tetragonal Ga4AlAu3Sr2 (P-4m2, #115); r2SCAN; N(E) within ~0.2 eV of EF 0.396 states/eV per atom
trigonal InSeBr (P3m1, #156); HSEsol; calculated smallest direct gap 2.451 eV; median photon energy of the optical transitions 6.226 eV
Ni2PdIn2 (P3m1); MACE-MPA-0 (machine-learned potential) (remark: without LO-TO splitting); highest phonon wavenumber at q = 0 (without LO–TO splitting) 228 cm-1
monoclinic C8H7SbS2 (P2_1, #4); HSE06+D3; calculated smallest direct gap 1.914 eV
GeTeF6 (R-3), at 10 GPa; HSE06; calculated Eg 3.2 eV
rhombohedral RbClF6 (R-3m, #166), at the lattice parameters of KClF6; HSE06; calculated Eg 4.4 eV
MnP-type VS, (010) plane strained biaxially by -2.4%; r2SCAN; calculated Eg 0.0 eV
trigonal Zn7PbS7Se (P3m1, #156); r2SCAN; directionally averaged hole effective mass (harmonic mean) 0.574 m_e; median photon energy of the optical transitions 6.089 eV